Simulation summary

Crystal & Symmetry & Case & Method & Remark & Calculated band-gap energy [eV] \\
\hline
LaZnPS & R-3m, #166 & - & HISS & - & 1.23 \\
(010)-oriented Sn2BiSbTe5 surface & Cm, #8 & 12.4 Å thick film & DFT-r2SCAN & - & 0.67 \\
WMoIrAg & Pmm2, #25 & - & DFT-HSE06 & - & 0.00 \\
Ag2Cu2TeO6 & - & slab cut parallel to the (010) plane, thickness t ≈ 9 Å (ordered-cell indices), Co substitution at the outermost Cu sites & BEEF-vdW & doubtful: the run may have ended in a false, metastable or unconverged electronic or spin state & 0.00 \\
TaMn4Al3 & P4/mmm & (110) surface, 4.2 Å film & HISS & - & 0.00 \\
(11-20)-oriented MgSnF6 surface & R-3, #148 & 10.6 Å thick film & HSE12 & - & 7.87 \\
(010)-oriented ordered Cd0.4Zn0.6Se0.4Te0.6 surface & Cm, #8 & 6.4 Å thick film & DFT-PBEsol & - & 1.65 \\
(10-10)-oriented Zr3RuZn2 surface & P-3m1, #164 & 4.0 Å thick film & DFT-r2SCAN & - & 0.00 \\